First-principles data

Crystal  System  Functional  Calculated band gap [eV]  experiment
fluorite-type barium fluoride  12 GPa  GW (G0W0 from LDA)  10.5  BaF2 (Fm-3m) at ambient pressure: band gap = 10.6 eV